Simulation summary

r2SCAN+rVV10 with HSE06 band edges run on BaYCuTe2Se (Cmcm), Fe(Cu) center finished: (+/0) donor level above the valence band = 0.73 eV, (+/0) donor level below the conduction band = 0.54 eV
r2SCAN+rVV10 with HSE06 band edges run on Bi2TeS2 (R3m), H(i) center, under the most favorable growth conditions for the defect finished: formation energy with the Fermi level at midgap = 0.73 eV